First-principles data

Formula	Symmetry	Case	Functional	VBM depth below vacuum [eV]
Mg4TeSe2S	P-4m2	(001) surface, ending in half a plane of Te over Mg, from the bulk band edges	HSE06 hybrid DFT	7.45